First-principles data

Task: estimate the r²SCAN result for Zr$_5$TiO$_8$ in #65.
Answer: volume 12.0 Å³/atom

Q: What does GGA-PBEsol give for Hf$_2$ZrW$_3$N$_6$ in #143?
A: The near-Fermi-level density of states (DOS, window half-width ≈ 0.4 eV) is 0.162 states/eV per atom and the mixing energy relative to HfWN$_2$ and ZrWN$_2$ in the P$\bar{6}$ structure is 2.270 meV/atom.

Q: What does r2SCAN+D4 give for a sheet of InGa3TeSe3 in Cm (2 layers)?
A: The cleaving energy is 0.21 J/m².

Q: What does GGA-PBEsol give for the (110) Zr$_4$Ru surface in #87 (film thickness 11.0 Å)?
A: The work function is 3.65 eV.

Q: What does PET-MAD-S 1.6 (machine-learned potential) give for Y$_2$Al$_3$ in #63?
A: The volume is 22.7 Å³/atom.

Q: What does r²SCAN give for a N substitutional on O (N$_{\mathrm{O}}$) (site 8 of 8) in HfTiSi$_2$O$_8$ in #6 (sublattice concentration 1/32)?
A: The substitution energy E$_{sub}$ is 4.58 eV.

Task: estimate the r2SCAN+rVV10 result for a P substitutional on S (P$_{\mathrm{S}}$) (site 2 of 3) in SnPtS$_3$Te in #156 (sublattice concentration 1/12).
Answer: lattice constant a 3.700 Å, unit-cell edge length c 11.34 Å, average distance from the dopant site to its 3 nearest neighbors 2.406 Å and per-atom volume change ΔV/V$_0$ -2.513 %

Task: estimate the r²SCAN result for PdCu$_4$ in #12.
Answer: calculated band gap 0.00 eV

Q: What does r²SCAN give for a two-dimensional crystal of Sn$_2$PtSe$_6$ in #12 (thickness 1 layer)?
A: The EA is 4.68 eV.

Q: What does r²SCAN give for a neutral Nb vacancy in NbW3 in Fm-3m (32-atom cell)?
A: The near-Fermi-level density of states (DOS, window half-width ≈ 0.4 eV) is 0.520 states/eV per atom.

Task: estimate the rev-vdW-DF2 result for V6IrAu in Pm-3.
Answer: near-Fermi-level density of states (DOS, window half-width ≈ 0.4 eV) 1.084 states/eV per atom

Task: estimate the PET-OMat-S (machine-learned potential) result for the (010) Sc$_5$SeS$_5$ surface in #2 (film thickness 10.9 Å).
Answer: specific surface energy 1.38 J/m²

Q: What does PET-OMAD-S (machine-learned potential) give for a Br substitutional on Se (Br$_{\mathrm{Se}}$) in Y$_2$TeSe in #160 (sublattice concentration 1/7)?
A: The substitution energy E$_{sub}$ is 1.44 eV.

Q: What does HISS give for NbNiAs in #62?
A: The near-Fermi-level density of states (DOS, window half-width ≈ 0.4 eV) is 0.208 states/eV per atom.

Q: What does WC give for the (110) RuCo$_2$Ni$_2$Al$_5$ surface in #99 (film thickness 4.1 Å) (remark: doubtful: it includes the strain energy of another functional's geometry)?
A: The specific surface energy is 2.37 J/m².

Task: estimate the SG4 result for Bi substituting for Ge (4-fold site) in Sr2MgRh4Ge3 in C222 (1 in 9) (remark: doubtful: it includes the strain energy of another functional's geometry).
Answer: substitution energy E$_{sub}$ 0.56 eV